Computed values

Q: What does r2SCAN+U give for the (0001) facet of FeIn2AlO6 (P-6m2) (remark: may be polar)?
A: The surface energy is 1.61 J/m².

Task: estimate the r2SCAN+D4 result for the (0001) facet of Bi4As2Te3 (P-3m1).
Answer: surface energy 0.19 J/m²

Task: estimate the r²SCAN result for the (112) surface of Ni2B (I4/mcm) (no spin).
Answer: surface energy 2.51 J/m²

Q: What does r²SCAN give for the (110) facet of ScIr3B (Pm-3m)?
A: The surface energy is 2.33 J/m².

Task: estimate the r²SCAN result for the (10-11) facet of AgScO2 (R-3m) (remark: perhaps lowered by a distortion).
Answer: surface energy 0.97 J/m²

Q: What does r²SCAN give for the (20-1) facet of Li3YMn2Zr2N6 (Cm) (remark: may be polar)?
A: The surface energy is 0.93 J/m².

Task: estimate the r2SCAN+rVV10 result for the (130) surface of Tl2CdSe2 (Ibam).
Answer: surface energy 0.35 J/m²

Q: What does r²SCAN give for the (112) facet of Cu3Pt2AlIr6S16 (I-42m) (remark: may be polar)?
A: The surface energy is 1.00 J/m².

Task: estimate the r²SCAN result for the (100) facet of BeInAl2SiN5 (P21).
Answer: surface energy 1.85 J/m²

Q: What does r²SCAN give for the (11-21) facet of zinc gallium sulfide (P-3m1) (remark: perhaps lowered by a distortion)?
A: The surface energy is 0.13 J/m².

Q: What does r²SCAN give for the (10-11) facet of barium orthovanadate (R-3m)?
A: The surface energy is 0.66 J/m².

Q: What does r²SCAN give for the (320) surface of ZnZrN2 (Pna21) (remark: may be polar)?
A: The surface energy is 1.73 J/m².

Task: estimate the r²SCAN result for the (11-2) surface of Gd5Ru2O12 (C2/m).
Answer: surface energy 1.03 J/m²

Task: estimate the r²SCAN result for the (10-13) surface of MnFe5 (P63mc).
Answer: surface energy 1.99 J/m²

Task: estimate the r²SCAN result for the (111) facet of chlorine(V) fluoride (Cmc21).
Answer: surface energy 0.03 J/m²

Q: What does r²SCAN give for the (101) facet of PtThO (P4/nmm)?
A: The surface energy is 1.12 J/m².

Q: What does r²SCAN give for the (130) facet of Cs4CuAlTe4 (I222)?
A: The surface energy is 0.14 J/m².

Task: estimate the r2SCAN+rVV10 result for the (100) surface of TiMnOsAl (F-43m).
Answer: surface energy 2.55 J/m²

Q: What does r²SCAN give for the (10-11) facet of Mn2B5 (P63/mmc) (NSP calculation)?
A: The surface energy is 3.29 J/m².

Task: estimate the GGA-PBEsol result for the (102) surface of YCoC (P42/mmc).
Answer: surface energy 1.87 J/m²

Q: What does r²SCAN give for the (10-12) surface of MnGe (P63/mmc)?
A: The surface energy is 1.26 J/m².

Q: What does r²SCAN give for the (101) facet of Ag3Mn(NO3)F6 (P1) (remark: may be polar)?
A: The surface energy is 0.28 J/m².

Q: What does r²SCAN give for the (010) facet of Zr8C4N3 (C2/m)?
A: The surface energy is 1.71 J/m².

Q: What does r²SCAN give for the (21-31) facet of Ti3N (P6322)?
A: The surface energy is 2.49 J/m².